Computed values

LDA run on RbCaVI₂Cl₄ (C2), nonmagnetic calculation (remark: doubtful: it includes the strain energy of another functional's geometry) finished: energy relative to the ferromagnetically initialized configuration = 675.8 meV per V atom
LDA run on VPt₂S₆ (R3̄), AFM, alternating (101̄1) planes (remark: doubtful: it includes the strain energy of another functional's geometry) finished: energy relative to the ferromagnetically initialized configuration = 84.45 meV per V atom
r2SCAN+D3(BJ) run on HfZrVTe6 (Cm), spins alternating (110) planes (remark: doubtful) finished: energy relative to the ferromagnetically initialized configuration = 23.27 meV per V atom
r2SCAN+SOC run on Ca₂VO₄ (Pbam), nonmagnetic calculation (remark: doubtful: the run may have ended in a false, metastable or unconverged electronic or spin state) finished: energy relative to the ferromagnetically initialized configuration = 36.39 meV per V atom